Calculated properties

crystal, case, theory, remark, result
flake-C10 adsorbed on Mo(321), flake-C10: two fused rings of six bare carbon atoms, RPBE//rev-vdW-DF2, the same calculation in rev-vdW-DF2 missed its lab check, formation energy ΔE_f with respect to gaseous CH₄ and H₂ 16.38 eV
Cl occupying the oxygen site in a-InGaZnO₄, "at an O site originally bonded to Ga at 1.83 Å, Ga at 1.85 Å, Zn at 1.96 Å, Fermi level at the conduction band minimum, against ½Cl2 and ½O2", HSE06 (relaxed in HSE06), a learned potential made the glass; not checked against measurements; one site in one model, E^f (q = +1) 2.01 eV
CH₂CHCCH₂ adsorbed on the Ir(111) surface, -, RPBE//rev-vdW-DF2, the same calculation in rev-vdW-DF2 missed its lab check, formation energy ΔE_f with respect to gaseous CH₄ and H₂ 4.14 eV
Ta(NH)F on N-terminated ε-TaN(10-11), -, r2SCAN+rVV10//rev-vdW-DF2, the same calculation in rev-vdW-DF2 missed its lab check, "E_f (vs. Ta(s), HF(g), NH₃(g), H₂(g)) -3.46 eV"